1. amorphous SiO<sub>2</sub> with 4.1 OH/nm², reaction [C2H3O2]* + MoCl5 → Cl* + [C2H3O2]MoCl4 at a full inhibitor layer of acetic acid (bound by AcOH + OH* → C2H3O2* + H2O; 3.4 per nm²), lateral cell area: 1.45 nm²: r2SCAN+rVV10 (remark: not checked against measurements; from a constrained structure, not a true saddle; one patch of a glass that a learned potential made; the slab has a lower form) transition-state energy (relative to the separated reactants) 0.59 eV, activation barrier (from the adsorbed state) 1.77 eV